| crystal | space group | system | functional | remark | result |
|---|---|---|---|---|---|
| orthorhombic ZrSi$_{2}$ | Cmcm | Si_Zr–V_Zr defect complex | r2SCAN | not checked against measurements; a lower path may exist | migration volume (along a) 9.1 Å³; Vineyard attempt frequency (along a) 18 THz; magnitude of the saddle's imaginary frequency (along a) 1.9 THz |
| cubic NiSi$_{2}$ | Fm$\bar{3}$m | V_Ni-V_Si divacancy | r2SCAN | not checked against measurements | migration volume -8.9 Å³; magnitude of the saddle's imaginary frequency 4.3 THz |
| orthorhombic PdSi | Pnma | interstitial Si | r2SCAN | not checked against measurements; its lowest form is Si on Pd's site plus Pd interstitial | migration volume (along c) -2.6 Å³; Vineyard attempt frequency (along c) 190 THz; magnitude of the saddle's imaginary frequency (along c) 1.8 THz |
| orthorhombic ScSi | Cmcm | Si_Sc–V_Sc defect complex | r2SCAN | not checked against measurements; its lowest form is 2 × Sc vacancy plus Si interstitial; a lower path may exist | migration volume (along a) 4.7 Å³; Vineyard attempt frequency (along a) 14 THz; magnitude of the saddle's imaginary frequency (along a) 2.9 THz |
| orthorhombic AlZr | Cmcm | interstitial Al | r2SCAN | not checked against measurements | migration volume (along c) 1.0 Å³; Vineyard attempt frequency (along c) 33 THz; magnitude of the saddle's imaginary frequency (along c) 1.7 THz |
| hexagonal TaSi$_{2}$ | P6$_{2}$22 | interstitial Si | r2SCAN | not checked against measurements | migration volume (in the basal plane) -1.8 Å³; Vineyard attempt frequency (in the basal plane) 30 THz; magnitude of the saddle's imaginary frequency (in the basal plane) 1.2 THz |
| tetragonal ZrAl$_{3}$ | I4/mmm | Al_Zr–V_Zr defect complex, D0_23 structure | r2SCAN | not checked against measurements; a lower path may exist | migration volume (in the basal plane) 3.5 Å³; Vineyard attempt frequency (in the basal plane) 200 THz; magnitude of the saddle's imaginary frequency (in the basal plane) 2.7 THz |
| Pt2Si | I4/mmm | Pt on Si's site paired with one Si vacancy | r2SCAN | not checked against measurements; a lower path may exist | migration volume (along c) 7.4 Å³; Vineyard attempt frequency (along c) 31 THz; magnitude of the saddle's imaginary frequency (along c) 1.8 THz |
| tetragonal Mo$_{5}$Si$_{3}$ | I4/mcm | Mo vacancy | r2SCAN | not checked against measurements; a lower path may exist | migration volume (in the basal plane) 10.2 Å³; Vineyard attempt frequency (in the basal plane) 10 THz; magnitude of the saddle's imaginary frequency (in the basal plane) 1.8 THz |
| orthorhombic Al$_{3}$Ni$_{5}$ | Cmmm | interstitial Al, with b the longer of the a and b axes | r2SCAN | not checked against measurements; its lowest form is Al on Ni's site plus Ni interstitial; a lower path may exist | migration volume (along c) 1.7 Å³; Vineyard attempt frequency (along c) 100 THz; magnitude of the saddle's imaginary frequency (along c) 1.3 THz |
| cubic AlMo$_{3}$ | Pm$\bar{3}$n | Al_Mo–V_Mo defect complex | r2SCAN | not checked against measurements | migration volume 3.2 Å³; Vineyard attempt frequency 150 THz; magnitude of the saddle's imaginary frequency 4.0 THz |
| Ru2Si | Pnma | Ru on Si's site paired with one Si vacancy | r2SCAN | not checked against measurements; its lowest form is Ru vacancy plus 2 × Ru on Si's site; a lower path may exist | migration volume (along c) 6.9 Å³; Vineyard attempt frequency (along c) 150 THz; magnitude of the saddle's imaginary frequency (along c) 5.4 THz |
| Pt2Al3 | P-3m1 | Pt vacancy | r2SCAN | not checked against measurements | migration volume (in the basal plane) 4.9 Å³; Vineyard attempt frequency (in the basal plane) 3.5 THz; magnitude of the saddle's imaginary frequency (in the basal plane) 1.8 THz |
| trigonal Al$_{3}$Ni$_{2}$ | P$\bar{3}$m1 | interstitial Ni | r2SCAN | not checked against measurements | migration volume (in the basal plane) 4.7 Å³; Vineyard attempt frequency (in the basal plane) 9.6 THz; magnitude of the saddle's imaginary frequency (in the basal plane) 3.3 THz |
| cubic AlLi | Fd$\bar{3}$m | Al_Li–V_Li defect complex | r2SCAN | not checked against measurements | migration volume 4.0 Å³; Vineyard attempt frequency 4.6 THz; magnitude of the saddle's imaginary frequency 2.9 THz |
| Al5Mo | R-3c | Al vacancy | r2SCAN | not checked against measurements | migration volume (along c) 2.4 Å³; Vineyard attempt frequency (along c) 4.7 THz; magnitude of the saddle's imaginary frequency (along c) 3.8 THz |